When the (101) surface of Nb4GaSb2 (I4/mcm) (11.2 Å film) is calculated with HISS, the density of states within about 0.2 eV of the Fermi level is 0.377 states/eV per atom.
When the (100) surface of ZrTiSi4 (Pmma) (3.6 Å film) is calculated with PBEsol (remark: doubtful), the density of states within about 0.2 eV of the Fermi level is 0.612 states/eV per atom.
When the (100) surface plane of Ti₂Ga₃ (No. 83) (21.7-Å-thick slab) is calculated with PBEsol, the density of states within about 0.2 eV of the Fermi level is 0.578 states/eV per atom.
When the (100) surface of Cu5Al2Si (I4/mmm) (9.4 Å film) is calculated with HSE06 (remark: doubtful), the density of states within about 0.2 eV of the Fermi level is 0.289 states/eV per atom.
We ran HSE06 on the (10-10) surface of TiCu2 (P6/mmm) (7.3 Å film) and found that its density of states within about 0.2 eV of the Fermi level is 0.777 states/eV per atom.
When the (10-10) surface plane of Fe₃Al₂Si (No. 194) (4.1-Å-thick slab) is calculated with r²SCAN, the density of states within about 0.2 eV of the Fermi level is 0.574 states/eV per atom, the spin polarisation near the Fermi level is -56.28 % and the largest spin moment on one atom is 2.664 μB.
When the (110) surface plane of Hf₃Zn₂ (No. 123) (9.1-Å-thick slab) is calculated with r²SCAN, the density of states within about 0.2 eV of the Fermi level is 0.886 states/eV per atom.
When the (110) surface of MgSc2In (Pmmm) (7.7 Å film) is calculated with r²SCAN+SOC, the density of states within about 0.2 eV of the Fermi level is 1.197 states/eV per atom.
When the (010) surface plane of Sc₆NiGa₅ (No. 65) (20.8-Å-thick slab) is calculated with HSE06, the density of states within about 0.2 eV of the Fermi level is 0.435 states/eV per atom.
When VNbO₄ (No. 35) is calculated with GAM, the density of states within about 0.2 eV of the Fermi level is 0.558 states/eV per atom, the spin polarisation near the Fermi level is 87.68 % and the largest spin moment on one atom is 1.659 μB.
We ran r²SCAN on the (010) surface plane of AgCuNiSn (No. 11) (8.6-Å-thick slab) and found that its density of states within about 0.2 eV of the Fermi level is 0.445 states/eV per atom.
When the (100) surface plane of HfPt₂Si₂ (No. 139) (3.9-Å-thick slab) is calculated with PBEsol, the density of states within about 0.2 eV of the Fermi level is 0.477 states/eV per atom.
We ran LDA on the (0001) surface plane of D024 ZrPt₃ (No. 194) (20.8-Å-thick slab) and found that its density of states within about 0.2 eV of the Fermi level is 0.278 states/eV per atom.
We ran vdW-DF-cx on the (110) surface plane of TiNb (No. 123) (9.7-Å-thick slab) and found that its density of states within about 0.2 eV of the Fermi level is 1.565 states/eV per atom.
We ran HSE06 on the (001) surface plane of Pt₂Pd₈Sn (No. 12) (5.9-Å-thick slab) and found that its density of states within about 0.2 eV of the Fermi level is 0.639 states/eV per atom.
We ran PBEsol on the (001) surface plane of MoFe₂B₄ (No. 71) (18.8-Å-thick slab) and found that its density of states within about 0.2 eV of the Fermi level is 0.514 states/eV per atom, its spin polarisation near the Fermi level is -54.55 % and its largest spin moment on one atom is 1.634 μB.
When BiAs3 (R-3m) is calculated with HSE06, the density of states within about 0.2 eV of the Fermi level is 0.071 states/eV per atom.
When the (101) surface plane of HfVAu₄ (No. 123) (12.8-Å-thick slab) is calculated with PBEsol, the density of states within about 0.2 eV of the Fermi level is 0.823 states/eV per atom, the spin polarisation near the Fermi level is 31.92 % and the largest spin moment on one atom is 2.066 μB.
When a (0001) film of Pd3Ni (about 9 Å thick, with Pt for the outermost Pd) is calculated with PBEsol (remark: doubtful), the density of states within about 0.2 eV of the Fermi level is 1.948 states/eV per atom.
We ran r²SCAN+D3(BJ) on the (010) surface plane of Ba₂SrReO₆ (No. 12) (11.9-Å-thick slab) and found that its density of states within about 0.2 eV of the Fermi level is 0.577 states/eV per atom.
We ran PBEsol on the (0001) surface plane of CrSi2-type NbGe₂ (13.5-Å-thick slab) and found that its density of states within about 0.2 eV of the Fermi level is 0.670 states/eV per atom.
We ran r²SCAN on a slab cut parallel to the (001) plane of Ca₃Mg₂In₂ (thickness ≈ 10 Å, indices referred to the ordered cell, Sr substituted for the outermost Ca) and found that its density of states within about 0.2 eV of the Fermi level is 0.589 states/eV per atom.
We ran BEEF-vdW on the (11-20) surface plane of Ni₃Cu (No. 166) (3.7-Å-thick slab) and found that its density of states within about 0.2 eV of the Fermi level is 1.300 states/eV per atom, its spin polarisation near the Fermi level is -70.16 % and its largest spin moment on one atom is 0.768 μB.
When YMnNiGe2 (I-4m2) is calculated with r²SCAN, the density of states within about 0.2 eV of the Fermi level is 0.355 states/eV per atom, the spin polarisation near the Fermi level is -3.92 % and the largest spin moment on one atom is 3.662 μB.
When the (110) surface plane of PdAuSn (No. 107) (12.5-Å-thick slab) is calculated with HSE06, the density of states within about 0.2 eV of the Fermi level is 0.244 states/eV per atom.
We ran r²SCAN on a slab cut parallel to the (10-10) plane of La₆GaSb₂ (around 15 Å in thickness, indices relative to the ordered structure's axes) and found that its density of states within about 0.2 eV of the Fermi level is 1.285 states/eV per atom.
We ran r²SCAN on Ti₅C₄O (No. 71) and found that its density of states within about 0.2 eV of the Fermi level is 0.253 states/eV per atom.
When the (100) surface plane of Pt₄Sn (No. 87) (9.4-Å-thick slab) is calculated with r²SCAN+SOC, the density of states within about 0.2 eV of the Fermi level is 0.728 states/eV per atom.
We ran vdW-DF3-opt1 on Pd₄Te (No. 114) and found that its density of states within about 0.2 eV of the Fermi level is 0.421 states/eV per atom.
We ran PBEsol on the (110) surface plane of Zr₃FeN (No. 63) (6.2-Å-thick slab) and found that its density of states within about 0.2 eV of the Fermi level is 0.959 states/eV per atom.
When a slab cut parallel to the (11-20) plane of TaNi₂P₂ (thickness ≈ 15 Å, indices referred to the ordered cell, Pt substituted for the outermost Ni) is calculated with r²SCAN, the density of states within about 0.2 eV of the Fermi level is 0.518 states/eV per atom.
We ran LDA on the (100) surface plane of CaYZn₄ (No. 71) (6.6-Å-thick slab) and found that its density of states within about 0.2 eV of the Fermi level is 0.865 states/eV per atom.